{"compound": "pristine CoO(100) surface", "system": "top Co atom (originally bonded to 5 O) carrying 2 Cl and 1 PMe3 (the surface has 2 H on its O atoms), surface unit cell of 1.42 nm²", "method": "r²SCAN+rVV10", "remark": "includes a rearrangement of the surface", "QTAIM charge of the Co atom [e]": 1.01, "net Bader charge of all ligands [e]": -1.19, "displacement of the Co atom away from the surface [Å]": 1.28, "smallest bond length linking the cobalt atom to the surface [Å]": 2.02, "remaining back-bond count of the Co atom to the surface": 2}